Simulation summary

- hydroxylated monoclinic-phase ZrO₂ (1̄11), bridging OH site density 4.5 per nm², reaction (O)2Zr(NEtMe)2* + H2O → (O)2Zr(NEtMe)(OH)* + HNEtMe (co-reactant's ligand exchange; following O-H* + Zr(NEtMe)4 → O-Zr(NEtMe)3* + HNEtMe and then O-H* + O-Zr(NEtMe)3* → (O)2Zr(NEtMe)2* + HNEtMe; the grafted Zr is bonded to four O of the surface), lateral cell area of 1.33 nm²: HSE06-D3(BJ)//r2SCAN+rVV10 (remark: r2SCAN+rVV10 missed its lab check on barriers; the path ends above the lowest product, and the step's own rise may be far lower; the reference surface relaxed to a lower form) overall barrier height, largest energy difference between any state and a later, higher one, counting desorption 2.28 eV
- reaction MoO₂Br₂* + Si* -> MoO₂Br* + SiBr* on silicon-terminated Mo₃Si(110) precovered with 17.7 Si/nm², lateral cell area: 1.35 nm²: RPBE//rev-vdW-DF2 (remark: the surface itself rearranges; an adsorbed state may be short-lived; the layer rearranges into a higher form than its reference, and a lower one may exist; the search may have missed a lower arrangement of the layer; a lower path, on which other bonds change too, may exist; a lower minimum lies just before the saddle) reaction barrier referenced to the separately adsorbed reactants 0.88 eV
- gaseous Hf(C6H6NO)2(OtBu)2 (C6H6NO has SMILES [O-]Cc1ccccn1), from the crystal with space group P21/c, Z = 8 per primitive cell, hypothetical packing taken from the Ti analogue: rev-vdW-DF2 molecular dipole moment 6.97 D, average Hf–O bond length 1.991 Å, average Hf–N bond length 2.390 Å
- SiO₂-capped Si₀.₅Ge₀.₅(001) pseudomorphically strained to silicon, O atom (bonded to 2 Si at 1.61 to 1.65 Å with an angle of 125°; 2.4 Å from the defect's centre; 3.6 Å into the amorphous SiO2 from the interface) at interstitial H (charge -1; 2.0 Å into the amorphous SiO2 from the interface) in a stack: HSE06 ΔSCF (remark: atoms' shifts narrowly missed their lab check; one small model of the interface; the alloy is an ordered stand-in) oxygen 1s binding energy minus its average over the interior of the amorphous SiO₂ lacking the defect -1.06 eV
- amorphous HfO2 on amorphous InGa3Zn2O8, In atom (bonded to 4 O at 2.02 to 2.15 Å; 2.9 Å from the defect's centre; 2.5 Å into the amorphous InGa3Zn2O8 from the interface) at an O vacancy with added N (charge +4; spin moment 1 μB; at the interface) in a stack: PBEsol ΔSCF on HSE06 geometries (remark: atoms' shifts narrowly missed their lab check; one small model of the interface; the mean of any spin-split line; includes a wider rearrangement of the stack; atoms move off their sites) ΔEB(In 3d) relative to the same atom in the defect-free system 0.66 eV
- nitrogen interfacial diffusion at the coincidence-lattice interface of Mo(110) against Ru(0001), 15:16 coincidence cell, rotation angle 24.7°, Ru strained by 3% and 0.9%: r2SCAN (remark: this method missed its lab check; an idealized interface) ΔE_seg (reference: most stable solute site in bulk Mo, negative = segregation favored) -0.88 eV
- low quartz (SiO₂), Sn–Al complex (Sn_Si–Al_Si), charge +1, spin 1, about C1 symmetry, nucleus: O with 1 Si at 1.61 Å and 1 Al at 1.67 Å, 2.83 Å from the atom with the most spin: HSE06 (remark: HSE06, which gave the structure, may spread the hole too far) ¹⁷O Fermi contact term -3.48 MHz, ¹⁷O anisotropic HFCC A_aniso (A∥ = A_iso + 2A_aniso) -7.23 MHz, ¹⁷O CQ -3.11 MHz, η 0.85, site spin magnetisation (Voronoi-cell integration) 0.105 electrons, integrated s spin density inside the atomic PAW sphere 0.002 electrons
- CH₂OH* → CH₂* + OH* on the Mo/Si-terminated tetragonal MoSi₂(110) surface: harmonic transition-state theory on rev-vdW-DF2 (remark: this method missed its lab check on barriers) log10(kf/s⁻¹) at 200 °C 9.4, log10(kf/s⁻¹) at 300 °C 10.1, log10(kf/s⁻¹) at 400 °C 10.6, log10 of the backward rate constant in site⁻¹ s⁻¹ at 300 °C and unit coverages -1.9
- hexagonal SiC (P6₃mc, No. 186), interstitial O at the C core of the basal 90° Shockley partial, 4H polytype, Burgers vector 1/3⟨1-100⟩, line along ⟨11-20⟩, glide plane (0001), core structure: glide set, with the single-period reconstruction, one defect per 12.3 Å of line: HSE06 on r2SCAN geometries (remark: the same calculation in r2SCAN missed its lab check in Si; the core shifts or is rebuilt, so it depends on the defects' spacing) dislocation binding energy for a Fermi level 0.51 eV above the valence band maximum, positive if attractive 7.04 eV, dislocation binding energy for a Fermi level 2.61 eV above the valence band maximum, positive if attractive 4.19 eV
- alpha-Al2O3 (R-3c), C on O's site next to Y on Al's site, charge +3, C1 symmetry, local vibrational mode: the 2nd highest of 2, mainly a stretch of O-C: PBEsol at r2SCAN's lattice (remark: its lab check passed, but had no case like this) harm. freq. 957 cm-1
- gas-phase ion-pair formation e⁻ + InMe2(iPr-amd) → InMe(iPr-amd)⁺ + CH3⁻ + e⁻, iPr-amd: N,N'-diisopropylacetamidinato: r2SCAN-D4//ωB97X-D3(BJ) (remark: not checked against measurements) thermochemical threshold Eth(0 K) 8.01 eV
- SnF₄ (001), reaction Sn(OCH3)4* → Sn vacancy + Sn(OCH3)4(g) at a top Sn atom (originally bonded to 6 F), A = 1.65 nm² per surface cell: ωB97M-V//r2SCAN+rVV10 (remark: not checked against measurements; a state may be metastable) ΔE_des of the etch product 4.60 eV
- amorphous Hf2Si2O5N2, reaction Si-O + H2 → Si-H + H-O of one molecule with one Si-O bond, at one 1.66 Å bond picked as typical, with the attacked Si bonded to 2 O and 2 N, and the leaving O to 1 Si and 2 Hf at angles of 92° and 97° to the bond: r2SCAN+rVV10 (remark: a learned potential made the glass; other bonds change too) zero-point contribution to the energy of reaction (referenced to the isolated molecule and pristine glass) 0.28 eV
- amorphous ternary oxide containing indium and zinc in a mole ratio of 1 to 2, O atom (of a hydroxyl; neighbours Zn at 1.97 Å (which has 4 O), Zn at 2.02 Å (4 O), Zn at 2.14 Å (4 O); H at 0.969 Å; 0.97 Å from the defect) at interstitial H (charge -1; as a hydroxyl; nearest metals Zn at 2.5 Å, Zn at 2.6 Å, Zn at 2.7 Å, Zn at 2.8 Å and Zn at 2.9 Å): LAK on r2SCAN geometries (remark: such values missed their lab check; a learned potential made the glass; it may ionize in a larger cell; metals trap two of the electrons, and in HSE06 such forms are almost never as stable as charge +1; includes a lasting rearrangement of the glass) ¹⁷O C_Q -7.11 MHz, quadrupole asymmetry parameter η 0.10
- β-Si3N4(0001) with 6.0 NH2 and 6.0 NH per nm², reaction Ta-N-H* + TiCl4 → Ta-N-TiCl3* + HCl (next cycle's ligand exchange; following N-H* + TaCl5 → N-TaCl4* + HCl and then N-TaCl4* + NH3 → N-TaCl3(NH2)* + HCl and then N-TaCl3(NH2)* + NH3 → N-TaCl2(NH2)2* + HCl and then N-TaCl2(NH2)2* + NH3 → N-TaCl(NH2)3* + HCl and then N-TaCl(NH2)3* + NH3 → N-Ta(NH2)4* + HCl; the grafted Ta is bonded to one NH of the surface), 1.50 nm² cell: transition-state theory on r2SCAN+rVV10 (remark: this method missed its lab check on barriers; a higher saddle may lie on the way; the products lie above the transition state; the saddle covers only a later part of the step) decimal logarithm of the barrier-crossing rate constant in s⁻¹ from the initial state at 100 °C -1.4, decimal logarithm of the barrier-crossing rate constant in s⁻¹ from the initial state at 200 °C 1.8, decimal logarithm of the barrier-crossing rate constant in s⁻¹ from the initial state at 300 °C 3.9, decimal logarithm of the barrier-crossing rate constant in s⁻¹ from the initial state at 400 °C 5.4
- aqueous cleavage of the Si-O bond of Si(OH)2-O in the ring Si(OH)2O(SiH2O)3 (a cluster model of SiO2) by HF with HCl, associative alternative to the most favorable pathway found, 1 M etchant as a preformed complex, 3 added explicit waters: LC-ωPBE-D3(BJ)/SMD//B3LYP-D4 (remark: this method missed its lab check) overall free-energy barrier ΔG‡ (25 °C, largest climb from the reactants or any earlier minimum) 61.0 kJ mol⁻¹
- baddeleyite-type HfO₂, Sn–N complex (Sn_Hf–N_O), charge +2, spin 1/2, on the O site with 3 Hf at a mean 2.08 Å, about C1 symmetry, nucleus: Hf with 7 O at 2.05 to 2.26 Å, 3.06 Å from the atom with the most spin: DD-PBE0 on HSE06 geometries (remark: the isotropic part lacks core polarization) ¹⁷⁷Hf isotropic hyperfine parameter a_iso 16.8 MHz, ¹⁷⁷Hf dipolar HFC A_dip (A∥ = A_iso + 2A_dip) 1.55 MHz
- gaseous Ge(dmamp), name: (1-dimethylamino-2-methyl-2-propoxo)germanium: G0W0@ωB97X-D3(BJ)//ωB97X-D3(BJ) (remark: not checked against measurements) EB of occupied level 19 (numbered from the HOMO, degenerate levels grouped) 17.4 eV, EB of occupied level 20 (numbered from the HOMO, degenerate levels grouped) 18.3 eV, EB of occupied level 21 (numbered from the HOMO, degenerate levels grouped) 20.6 eV, EB of occupied level 22 (numbered from the HOMO, degenerate levels grouped) 22.3 eV, EB of occupied level 23 (numbered from the HOMO, degenerate levels grouped) 23.1 eV, EB of occupied level 24 (numbered from the HOMO, degenerate levels grouped) 23.7 eV
- amorphous ternary oxide containing gallium and zinc in a mole ratio of 1 to 2, Zn atom (bonded to 3 O; to 4 O without the defect; 1.96 Å from the defect) at an O vacancy with one H 2.4 Å away (charge -1; as H on metal; the missing O was bonded to 1 Ga and 3 Zn; the metals nearest to the vacant site are Zn at 1.6 Å, Ga at 1.8 Å, Zn at 2.0 Å, Zn at 2.5 Å and Zn at 3.5 Å): r2SCAN (remark: not checked against measurements; a learned potential made the glass; metals trap two of the electrons, and in HSE06 such forms are almost never as stable as charge +1; without the cell's charged background, about 0.2 eV higher per unit of positive charge; with the core hole its sign may differ) initial-state zinc 1s core-electron binding energy minus its mean value in the film without defects 0.63 eV, Zn 1s BE shift (initial state only, same atom, defective minus pristine) 0.30 eV
- cubic InAl₃As₄ (P4̄3m, No. 215), Pd substituting for In (Pd_In), alloy with ordered site occupancies, growth conditions best suited to forming the defect, μ_Pd − μ_Pd(elemental) = -0.75 eV, μ_In − μ_In(elemental) = -0.64 eV: r2SCAN with HSE06 band edges (remark: the defect may not keep this charge in a larger cell; not checked against measurements) defect formation energy at the valence band maximum (q = +3) 2.33 eV
- wurtzite GaN (P6₃mc, No. 186), Fe–Be complex (Fe_Ga–Be_Ga), charge -1, spin 5/2, about C1 symmetry, nucleus: Ga with 4 N at 1.93 to 1.97 Å, 3.12 Å from the atom with the most spin, mean of 2 alike: PBEsol on HSE06 geometries CQ(⁶⁹Ga) -7.12 MHz, site spin magnetisation (Voronoi-cell integration) 0.017 electrons
- polar orthorhombic (Pca21) Hf0.5Zr0.5O2 with Pr on 18.8% of the cation sites and compensating vacancies on 4.69% of the O sites, stress-free, one quasi-random Hf13Zr13Pr6O61 cell, uniform polarization reversal through the tetragonal structure: HSE06 on r2SCAN+rVV10 geometries (remark: not checked against measurements; the polar phase is strongly distorted; the tetragonal structure is distorted; the reversed state isn't stable) barrier to the t-phase 7.8 meV per formula unit
- Ge(SiH₃)₂(OH)-GeH₃/OH⁻ etch reaction (SiGe cluster model, Ge-Ge bond breaking, aqueous), 1 M etchant, 3 more waters treated explicitly, associative channel: ωB97M-V/SMD//B3LYP-D4 (remark: this method missed its lab check) G(TS2) − G(separated reactants) for the Ge–Ge bond-breaking step at 25 °C 64.1 kJ mol⁻¹
- an extra F atom in amorphous W2C, mean over cells, without zero-point energy: RPBE on rescaled r2SCAN geometries (remark: not checked against measurements; the search's rougher settings may have chosen the wrong site or path; the chain of hops may not join up in DFT; an unconverged hop may be higher; for H in metallic glasses such barriers are mostly above the measured ones; a learned potential made the glass) Ea,perm (per atom, vs. F₂ gas) 1.26 eV
- C-type Y₂O₃, vacancy–Al complex (V_O–Al_Y), charge -1, spin 1/2, on the Y site with 6 O at a mean 2.28 Å, about C1 symmetry, nucleus: Y with 5 O at 2.24 to 2.36 Å, with the most spin: PBEsol on HSE06 geometries site spin magnetisation (Voronoi-cell integration) 0.207 electrons
- interstitial sulfur just below the Si/Ti-terminated (0001) surface of Ti₅Si₃, S areal density 2.1 nm⁻², energetically preferred site in the top 2.15 Å of the solid: r2SCAN+rVV10 on rescaled rev-vdW-DF2 geometries (remark: the same calculation in rev-vdW-DF2 missed its lab check on pure metals; the slab may have a lower magnetic state) energy change on absorbing S from H₂S(g) and releasing H₂(g) (negative if energetically favourable) -2.97 eV, energy referenced to sulfur adsorbed on the surface 0.30 eV
- non-crystalline InGaZnO₄ formed by cooling at 3 kelvin per picosecond, H atom (of a hydroxyl; nearest O at 1.022 and 1.54 Å; its O has Ga at 1.90 Å (which has 4 O), Zn at 2.03 Å (4 O), Zn at 2.15 Å (5 O)) at interstitial H (charge -1; as a hydroxyl; nearest metals Ga at 2.3 Å, Zn at 2.4 Å, Zn at 2.5 Å, Zn at 2.6 Å and In at 2.6 Å): r2SCAN (remark: such values missed their lab check, which had only other elements; a learned potential made the glass; it may ionize in a larger cell; metals trap two of the electrons, and in HSE06 such forms are almost never as stable as charge +1) C_Q(²H) 0.142 MHz, quadrupole asymmetry parameter η 0.14
- amorphous ternary oxide containing gallium and zinc in a mole ratio of 1 to 1, O atom (bonded to 2 Ga and 1 Zn; 3.04 Å from the defect) at an O vacancy holding one H (charge -1; as H on metal; the missing O was bonded to 2 Ga and 1 Zn; nearest metals Ga at 1.2 Å, Ga at 1.8 Å, Zn at 2.1 Å, Ga at 3.4 Å and Ga at 3.7 Å): r2SCAN (remark: not checked against measurements; a learned potential made the glass; metals trap two of the electrons; without the cell's charged background, about 0.2 eV higher per unit of positive charge; with the core hole its sign may differ) initial-state oxygen 1s core-electron binding energy minus its mean value in the film without defects 0.48 eV, O 1s BE shift (initial state only, same atom, defective minus pristine) 0.23 eV
- amorphous Ga2O3, 72 Ga atoms, defect-free, quenched sample 7: r2SCAN with semicore states (remark: such values missed their lab check; a learned potential made the glass) overall mean magnitude of the ⁷¹Ga NMR quadrupolar coupling C_Q 18.0 MHz, magnitude of the ⁷¹Ga quadrupole coupling constant C_Q averaged over the 37 atoms with 4 O nearest neighbors 18.2 MHz, magnitude of the ⁷¹Ga quadrupole coupling constant C_Q averaged over the 29 atoms with 5 O nearest neighbors 18.2 MHz, magnitude of the ⁷¹Ga quadrupole coupling constant C_Q averaged over the 6 atoms with 6 O nearest neighbors 16.7 MHz
- tetragonal rutile SnO₂, Mn substituting for Sn (Mn_Sn), total magnetic moment 4 μB for q = +1 and 3 μB for q = 0: HSE06 + one-dimensional multiphonon theory (remark: the carrier changes its orbital on the way; other routes probably dominate; such values missed their lab check badly, and real capture can be far faster) direct NMP electron capture cross section, 300 K, charge state +1 3.8e-23 cm², direct NMP electron capture cross section, 150 K, charge state +1 3.8e-24 cm², direct NMP electron capture cross section, 450 K, charge state +1 2.8e-22 cm², electron capture coefficient Cn at 300 K by direct multiphonon capture, initial charge state +1 9.3e-16 cm³/s, thermal activation energy of σn near 300 K, electron capture at q = +1 0.12 eV
- clean (111) surface of iridium, band of the rock of CH3 bonded to Si (the highest in wavenumber of 3 such; one mode per cell) at the reacting site after the step SiMe3* → SiMe2* + Me* (earlier: SiMe3(NMe2) dissociates at its bond to NMe2), A_cell = 1.0 nm²: r2SCAN+rVV10 (remark: not checked against measurements; the product may have lower forms) absolute IR intensity A per cell (E-field perpendicular to the surface) 26 km/mol
- amorphous ternary oxide containing indium and gallium in a mole ratio of 1 to 2, O atom (bonded to 1 In and 2 Ga; 2.65 Å from the defect) at an O vacancy holding two H (charge 0; as two H on metals; the missing O was bonded to 3 Ga; nearest metals Ga at 1.9 Å, Ga at 2.3 Å, Ga at 2.7 Å, Ga at 3.0 Å and Ga at 3.3 Å): r2SCAN (remark: not checked against measurements; a learned potential made the glass; includes a lasting rearrangement of the glass; with the core hole its sign may differ) initial-state oxygen 1s core-electron binding energy minus its mean value in the film without defects -0.20 eV, O 1s BE shift (initial state only, same atom, defective minus pristine) -0.35 eV